Computed values

| crystal | case | theory | remark | ¹²¹Sb nuclear quadrupole coupling constant [MHz] |
|---|---|---|---|---|
| rutile germanium(IV) oxide | V_Ge–Sb_Ge, charge -2, spin 1/2, about C1 symmetry, nucleus: Sb with 6 O at 1.86 to 2.04 Å, part of the defect, 4.44 Å from the atom with the most spin | DD-PBE0 on HSE06 geometries | the sign means little, as η is near 1 | -160 |